{"formula": "PtZr3", "sg": "Pm-3n, #223", "xc": "PBE", "formation energy [eV/atom]": -0.6}
{"formula": "GdLiRb2Cl6", "sg": "Fm-3m, #225", "xc": "r2SCAN", "remark": "the magnetic order is undecided", "net magnetic moment [μB/atom]": 0.7}